According to PBEsol ΔSCF on r²SCAN geometries, an O atom (bonded to 3 Al at 1.75 to 1.80 Å; 2.4 Å from the defect's centre; 3.4 Å into the amorphous Al2O3 from the electrode's outer plane) at F on O's site (1.8 Å into the amorphous Al2O3 from the electrode's outer plane) in a stack of amorphous Al2O3 sandwiched between W(110) electrodes with 6.2 additional O atoms/nm² (remark: atoms' shifts narrowly missed their lab check; one small model of the interface; the stack has a lower, rebuilt form; includes a wider rearrangement of the stack; atoms move off their sites) has an O 1s binding energy shift with respect to the same atom without the defect of -0.41 eV, an O 1s binding-energy shift excluding final-state screening, vs. the same atom with no defect of -0.51 eV and a ΔE_B^final(O 1s), screening term only, vs. the same atom without the defect of 0.10 eV.
At the PBEsol on HSE06 geometries level, Va_B–C_B in c-boron nitride (charge -1, spin 1/2, about Cs symmetry, nucleus: N with 4 B at 1.56 to 1.59 Å, 2.43 Å from the atom with the most spin) shows a ¹⁴N Fermi contact hyperfine constant of 5.57 MHz, a ¹⁴N dipolar HFCC A_dip (A∥ = A_iso + 2A_dip) of 1.94 MHz, a C_Q(¹⁴N) of 0.07 MHz and a N↑ − N↓ in the atom's Voronoi cell of 0.031 electrons.
At the optB88-vdW on rev-vdW-DF2 geometries level, an ordered monolayer of the thiol C10H5F17S (R-SH → RS* + ½ H2, R = 1H,1H,2H,2H-perfluorodecyl) on pristine (111) facet of Ir (remark: not checked against measurements; a thicker slab probably binds a little more strongly; a small difference, which magnifies errors) shows an incremental reaction energy per added molecule (2.24 → 2.62 nm⁻², negative if exothermic) of -3.2 eV and an incremental reaction energy per added molecule (2.62 → 3.14 nm⁻², negative if exothermic) of -2.4 eV.
According to rev-vdW-DF2, MoCl5(ads) → MoCl4(ads) + Cl(ads) on Mo(321) at a NH precoverage of 10.8 nm⁻² (1.11 nm² cell) (remark: this method missed its lab check on clean surfaces' barriers; the layer rearranges into a higher form than its reference, and a lower one may exist; the saddle has no imaginary mode on a rigid slab) has a reaction barrier measured from the adsorbed reactant of 0.19 eV.
At the ωB97X-D3(BJ) level, the pre-reactive complex in the gas-phase insertion reaction of NiCl2 with SiCl2 to give Ni(SiCl3)Cl (triplet) shows a relative entropy at 298 K and 1 bar (vs. separated reactants) of -150.3 J/(mol K), a length of the additional Ni-Cl bond between the two reactants of 2.37 angstrom, a Ni-Cl Mayer bond order (extra bond between the reactants) of 0.47, a Hirshfeld group charge Q of the atoms originating from the first reactant of -0.06 e and an integrated spin density on the atoms of reactant 1 of 1.88.
According to transition-state theory on rev-vdW-DF2//r²SCAN+rVV10, the etch step (*Ge)(*GeH)2Ge• + CH3Cl(g) → (*Ge)(*GeH)2GeCl + CH3(g) (the dangling bond taking Cl from CH3Cl) on (110)-oriented germanium in which every top surface atom carries one H atom (1.36 nm² cell) (remark: r2SCAN+rVV10 missed its lab check on barriers; semilocal DFT tends to lower or remove radicals' barriers) has a log₁₀ of the barrier-crossing rate (s⁻¹ per free site) from the gas phase at 25 °C and 1 Torr of 0.4, a log₁₀ of the barrier-crossing rate (s⁻¹ per free site) from the gas phase at 250 °C and 1 Torr of 1.8, a log₁₀ of the barrier-crossing rate (s⁻¹ per free site) from the gas phase at 600 °C and 1 Torr of 2.9, a log₁₀[k(25 °C)/s⁻¹] for reaction from the adsorbed complex of 6.3 and a log₁₀[k(250 °C)/s⁻¹] for reaction from the adsorbed complex of 9.0.
According to ωB97X-D3(BJ), the addition reaction OsO4 + HBr → OsO3(OH)Br in the gas phase has a H···Br distance for the cleaved bond in the product of 2.32 angstrom, a H-Br Mayer BO (cleaved bond, product) of 0.05, a distance between the newly bonded Os and Br atoms in the product of 2.57 angstrom, a Mayer bond order of the new Os-Br bond in the product of 0.78, a distance between the newly bonded H and O atoms in the product of 0.97 angstrom and a Mayer bond order of the new H-O bond in the product of 0.94.
According to r²SCAN on HSE06 geometries, Hf_Si–Hf_Si in α-quartz silicon(IV) oxide (charge -1, spin 1/2, about C1 symmetry, nucleus: O with 1 Si at 1.58 Å and 1 Hf at 1.95 Å, 3.7 Å from the atom with the most spin) (remark: in a test radical the isotropic part was over 25% off the all-electron value) has a ¹⁷O A_iso of -33.9 MHz and an axial component of the ¹⁷O hyperfine tensor, (A∥ − A_iso)/2 of -3.21 MHz.
At the r²SCAN+rVV10 level, zinc blende Zn0.67Mg0.33O with Se on 4.17% of the anion sites (stress-free, one quasi-random Zn32Mg16O46Se2 cell) shows a volume per cation of 24.07 Å^3.
At the DD-PBE0 on HSE06 geometries level, Va_C–Sc_Si in 4H-carborundum (P63mc, hexagonal) (4H polytype, charge -2, spin 1/2, on the hexagonal site of C and the quasi-cubic site of Si, about Cs symmetry, nucleus: Si with 3 C at 1.90 to 1.95 Å, 2.73 Å from the atom with the most spin, mean of 2 alike) shows a N↑ − N↓ in the atom's Voronoi cell of 0.203 electrons.
According to DD-r²SCAN, Ge on Si's site next to a vacancy of N in β-Si3N4 (P63/m) (in its lowest form at each charge) (remark: the supercell may bias an open shell's anisotropy; not checked against measurements) has a biaxial strain coefficient of the formation energy, (001) plane, tensile strain positive, charge state q = 0 of -28 meV/%, a dE_f/dε for uniaxial stress ∥ [100] (ε > 0 in tension, q = 0, min. over orientations) of -125 meV/% and a strain sensitivity of the defect formation energy under [100] uniaxial tensile stress, signed maximum over orientations (q = 0) of 65 meV/%.
According to PBEsol, Cu occupying a Ni site at the coincidence-site-lattice Σ5 (310)[001] symmetric tilt boundary in fluorite NiSi2 (one solute atom per 0.92 nm²) (remark: not checked against measurements; the fracture surfaces are metastable; the cut leaves faces that lie above the crystal's plain ones) has a Rice-Wang strengthening energy per solute atom (positive = strengthening, negative = embrittling), solute in its most stable site on either fracture surface of -0.31 eV.
According to r2SCAN, Ir dissolved in ZrB2 (zirconium boride) (P6/mmm, hexagonal) (rich limits set by the pure elements or spontaneous vacancies, ignoring other compounds) (remark: not checked against measurements; may not be converged with the cell's size; this route is in doubt) has an equilibrium activation energy for diffusion by the interstitial mechanism, relative to its most stable site (Zr-rich limit) of 8.51 eV and an equilibrium activation energy for diffusion by the interstitial mechanism, relative to its most stable site (B-rich limit) of 9.01 eV.
At the r²SCAN with half a core hole level, an O atom (neighbours Ga at 1.83 Å (which has 4 O), Zn at 1.97 Å (5 O), In at 2.05 Å (5 O); 3.6 Å from the defect) at an O vacancy (charge 0; the missing O was bonded to 2 Ga and 2 Zn; nearest metals Ga at 1.3 Å, Zn at 1.8 Å, Zn at 2.0 Å, Ga at 2.4 Å and Ga at 3.2 Å) in amorphous In-Ga-Zn oxide (In:Ga:Zn = 1:2:1) (1 eV broadening, energy scale calibrated to ZnO's measured peak) (remark: such values missed their lab check; a learned potential made the glass; includes a lasting rearrangement of the glass) shows an O K-edge onset energy (σ = 0.25 Mb) of 532.24 eV, a center of gravity of the O K-edge absorption from 528 to 548 eV of 538.73 eV, an E_peak (O K-edge XAS, peak 1 of 2) of 534.0 eV and an energy of the 2nd of 2 maxima in the oxygen K-edge X-ray absorption spectrum of 536.7 eV.
At the HSE06 level, H_i–Ta_Hf in baddeleyite-type hafnium(IV) oxide (charge +1, spin 1/2, about C1 symmetry, nucleus: Hf with 7 O at 2.04 to 2.24 Å, 3.41 Å from the atom with the most spin) (remark: hardly checked against measurements for such a metal; this charge is never the stable one; the isotropic part lacks core polarization) shows a ¹⁷⁷Hf HFC principal value A_ii (lowest in magnitude) of 8.27 MHz, a principal component of A(¹⁷⁷Hf) with the second-largest magnitude of 8.69 MHz and a principal component of A(¹⁷⁷Hf) with the largest absolute value of 9.09 MHz.
According to PBEsol ΔSCF on r²SCAN+rVV10 geometries, an O atom (bonded to 2 H, and to Zn of the surface; donating 2 H bonds to O) of intact adsorbed H2O on hydroxylated (0001) slab of wurtzite ZnO (bridging OH: 5.6 nm⁻²) (coverage 0.92 per nm²) (remark: the slab has an unscreened polarization field; the slab's own field lowers the top's lines by roughly 0.2 eV against the substrate's; a bond of the surface opens) has an O 1s binding energy (referenced to the vacuum level of the adsorbate-free surface, calibrated to one measured line) of 535.38 eV and an E_B(O 1s) − E_B(substrate O 1s) of 1.85 eV.
At the rev-vdW-DF2 level, the reaction CH3I* → CH3* + I* on Sc/Si-terminated ScSi(010) (axes c < a < b) (remark: this method missed its lab check) shows a reaction barrier measured from the adsorbed reactant of 0.12 eV and a TS energy vs. gas-phase reactant of -0.80 eV.
According to binary-encounter-Bethe (BEB) theory on G0W0 levels//ωB97X-D3(BJ), gaseous SiH3(dmae) (name: (2-dimethylaminoethoxy)silane) (remark: this method missed its lab check) has a maximum total electron ionization cross section σ_max of 19.8 Å².
According to PBEsol on HSE06 geometries, an Os_Ga center in zincblende gallium monoarsenide (F-43m, cubic) (charge 0, spin 1/2, about C3v symmetry, nucleus: Os with 4 As at 2.38 to 2.40 Å, part of the defect and with the most spin) (remark: sensitive to the k-mesh) has a N↑ − N↓ in the atom's Voronoi cell of 0.402 electrons.
According to r²SCAN ΔSCF, a Ga atom (neighbours O at 1.82, 1.86 and 1.88 Å; H at 1.61 Å; nearest metal Ga at 3.14 Å; 1.61 Å from the defect) at an O vacancy holding one H (charge +1; as H on metal; the missing O was bonded to 2 In and 1 Ga; nearest metals Ga at 1.9 Å, In at 2.3 Å, In at 2.6 Å, In at 3.2 Å and In at 3.4 Å) in amorphous In-Ga mixed oxide with a molar In-to-Ga ratio of 2:1 (remark: not checked against measurements; a learned potential made the glass; without the cell's charged background, about 0.2 eV higher per unit of positive charge) has a XPS chemical shift ΔE_b of the Ga 2p level relative to its mean in the defect-free film of 0.31 eV.
According to r²SCAN with semicore states, an In atom (bonded to 6 O at 2.11 to 2.30 Å) in a-InGaZnO (In:Ga:Zn = 1:1:2) (defect-free, quenched sample 7) (remark: such values missed their lab check, which had only other elements; a learned potential made the glass; the sign means little, as η is near 1) has a nuclear quadrupole interaction constant C_Q(¹¹⁵In) of -110 MHz.
According to rev-vdW-DF2, SiH2I2(a) → SiHI2(a) + H(a) on Si-terminated NbSi2(10-12) predosed to a coverage of 6.5 Br atoms/nm² (1.53 nm² cell) (remark: not checked against measurements; the surface itself rearranges; the layer rearranges into a higher form than its reference, and a lower one may exist) has a Δ_rE for separately adsorbed species of 0.20 eV.
According to detailed balance with unit sticking on rev-vdW-DF2, AlH2(CH3) on θ-CuAl2(101), Al/Cu termination (remark: this method missed its lab check on binding energies) has a base-10 logarithm of the desorption rate constant in s⁻¹ at 200 °C of 0.7, a base-10 logarithm of the desorption rate constant in s⁻¹ at 300 °C of 3.5 and a base-10 logarithm of the desorption rate constant in s⁻¹ at 400 °C of 5.5.
According to r²SCAN molecular dynamics, the recoil ejection of O from the surface of Ru(0001), with a quarter layer of O in hcp hollows (2×2) (kick 50° from the outward normal at a random open azimuth to the O atom, which has 3 O-Ru bonds to the surface and is outermost, 1.01 nm² cell at 0 K, one trajectory after a recoil of 13.49 eV) has a kinetic energy of O along the surface normal at t = 6.48 fs of 4.48 eV, a kinetic energy of O along the surface normal at t = 14.29 fs of 2.45 eV, a kinetic energy of O along the surface normal at t = 25.42 fs of 1.17 eV, a kinetic energy of O along the surface normal at t = 41.81 fs of 0.60 eV and a kinetic energy of O along the surface normal at t = 60.58 fs of 0.50 eV.
According to r²SCAN ΔSCF on r²SCAN+rVV10 geometries, an N atom (in C6H14N; bonded to 2 C, and to 2 Co of the surface) of the adsorbed product of the step SiH3(NiPr2) → SiH3* + NiPr2* on pristine cobalt (0001) substrate (coverage 1.19 per nm²) (remark: not checked against measurements; the product may have lower forms) has a N 1s CLS (reference: N bonded to 2 C and Si in SiH3(NiPr2) gas, WF of the adsorbate-free surface added) of -1.06 eV, an initial-state part of the N 1s shift (relative to N bonded to 2 C and Si in gaseous SiH3(NiPr2), after adding the adsorbate-free surface's work function) of 1.93 eV and a final-state (screening) part of the N 1s shift (relative to N bonded to 2 C and Si in gaseous SiH3(NiPr2), after adding the adsorbate-free surface's work function) of -2.99 eV.
At the RPBE at r²SCAN's lattice level, Va_Al–Si_Al in wurtzite aluminium nitride (charge -2, C1 symmetry, local vibrational mode: the only one, mainly a stretch of N-Si) shows a harmonic wavenumber ν̃ of 973 1/cm.
At the TASK level, an O vacancy near the interface of Al2O3 on As-terminated In0.5Ga0.5As(001) (1.8 Å into the amorphous Al2O3 from interface 1, the upper As-terminated (001) face of In0.5Ga0.5As against Al2O3) (remark: one site in one model; one charge is only metastable; the carrier is trapped on other atoms nearby; the same calculation in HSE06 missed its lab check) shows a thermodynamic charge-state transition energy (+1/0) from the valence band top of In0.5Ga0.5As of -0.32 eV.
According to HSE06 on r²SCAN geometries, Mn_In at the P core of the perfect 60° dislocation in InP (indium monophosphide) (F-43m, cubic) (Burgers vector 1/2⟨110⟩, line along ⟨110⟩, glide plane (111), core structure: glide set, with a 5/7 ring and a single period, one defect per 16.7 Å of line) (remark: not checked against measurements) has an equilibrium charge state q at the dislocation core for E_F = E_VBM + 63% of E_g of 2 e, a ground-state charge of the defect in bulk material away from the dislocation, Fermi level 63% of the gap above the valence band edge of -1 e and a (0/-1) transition level above the bulk valence band maximum for the defect in bulk material of 0.11 eV.
According to ωB97M-V/SMD//B3LYP-D4, aqueous-phase Si–N bond scission in the SiCN cluster model Si(CH3)(NH2)2-NHSiH3 by HF in the presence of H3PO4 (3 further explicit waters, etchant at 1 mol/L, its parts already together, associative path) (remark: this method missed its lab check; the change with temperature is unreliable; probably overstates the barrier, as another protonated group would leave first; another of the molecules may react from a side branch more easily; ωB97M-V's Si-N barriers are far below those from measured etch rates) has a Gibbs free energy of activation ΔG‡ at 80 °C for the greatest climb from the reactants or any previously reached minimum of 43.3 kJ/mol, a log₁₀(k_TST/s⁻¹) per bond (80 °C, [preassociated etchant] = 1 M) of 6.5, a Gibbs free energy of activation ΔG‡ at 160 °C for the greatest climb from the reactants or any previously reached minimum of 44.0 kJ/mol and a log₁₀(k_TST/s⁻¹) per bond (160 °C, [preassociated etchant] = 1 M) of 7.7.
At the PW6B95-D3(BJ)//ωB97X-D3(BJ) level, the product complex of the gas-phase protolysis Ti(N(CH3)2)2Cl2 + HCl → Ti(N(CH3)2)Cl3 + HN(CH3)2 (singlet) (remark: not checked against measurements) shows an enthalpy relative to the separated reactants at 298 K of -124.3 kJ/mol.
According to RPBE on rescaled r²SCAN geometries, a freestanding nanowire (growth direction [2-1-10], diameter 0.45 nm) of Re (rhenium) (P63/mmc, hexagonal) (3 atoms per repeat, 300 K, current along the wire) (remark: not checked against measurements; functionals differ widely on its moments) has a ballistic conductance at E − E_F = -0.2 eV of 3.90 G₀, a ballistic conductance at E − E_F = -0.1 eV of 4.14 G₀, a ballistic conductance at E − E_F = +0.1 eV of 3.99 G₀ and a ballistic conductance at E − E_F = +0.2 eV of 3.68 G₀.
According to r2SCAN, a Ga atom (neighbours O at 1.83, 1.84 and 1.91 Å; H at 1.55 Å; nearest metal Ga at 2.98 Å; 1.55 Å from the defect) at interstitial H (charge -1; as H on metal; nearest metals Ga at 1.6 Å, Zn at 2.2 Å, Zn at 2.8 Å, Ga at 2.9 Å and Ga at 3.0 Å) in amorphous Ga-Zn oxide (Ga:Zn = 5:1) (remark: such values missed their lab check; a learned potential made the glass; usually not the lowest form at this charge) has a NQCC C_Q for Ga-71 of -18.9 MHz and an asymmetry parameter of the nuclear quadrupole interaction of 0.77.